Calculated properties

Compound  System  Method  Remark  Nuclear quadrupole interaction constant C_Q(¹¹⁵In) [MHz]
a-InGaZnO4 (low density, 5.24 g/cc)  In atom (bonded to 5 O; 3.06 Å from the defect) at an O vacancy (charge 0; the missing O was bonded to 1 In, 1 Ga and 1 Zn; nearest metals Zn at 1.7 Å, In at 1.7 Å, Ga at 2.8 Å, In at 3.1 Å and Ga at 3.3 Å)  LAK on r2SCAN geometries  such values missed their lab check, which had only other elements; a learned potential made the glass  215
amorphous In-Ga mixed oxide with a molar In-to-Ga ratio of 3:1  In atom (bonded to 5 O at 2.13 to 2.24 Å), quenched sample no. 4, free of defects  HSE06 on r2SCAN geometries  such values missed their lab check, which had only other elements; a learned potential made the glass  223